compound & system & functional & ZPVE correction to ΔE_coads of the two molecules in the pre-reaction state [eV] & ZPVE term in ΔEr (sep. reactants → sep. products) [eV] \\
\hline
hydroxylated alpha-phase Al2O3(1-102) carrying 4.1 on-top OH and 4.1 bridging OH per nm² & etch step *Al + *OH + HF(g) + H2O(g) → *Al-F + H2O(g) + H2O(g) (HF turning OH into H2O, with H2O as the proton's relay), 1.22 nm² slab model & r2SCAN+rVV10 & 0.22 & 0.01 \\